Calculated properties

r²SCAN on r²SCAN+rVV10 geometries gives a free-standing (0001) film of 6 cation layers cut from wurtzite (P63mc) GaN (2×2 cell, with 1 × (OH⁻ added on the positive face and H⁺ added on the negative face) per 35 Å² cell) (remark: not checked against measurements; unsure, as the film's gap is nearly or fully closed in r2SCAN+rVV10; without spin, though a triplet is lower in r2SCAN+rVV10; includes the effect of the field from its faces' net charge; it may have no barrier to the lower form; only metastable) a slab energy in excess of the bulk crystal and free H2O at 0 K, divided by the total area of both surfaces of 2.160 J/m², a formation energy from bulk wurtzite (P63mc) and free H2O molecules at 0 K of 394.7 meV per cation and a total-energy change per pair of compensating surface charges, relative to the bare film, with H2O consumed (negative if favored) of -4.984 eV.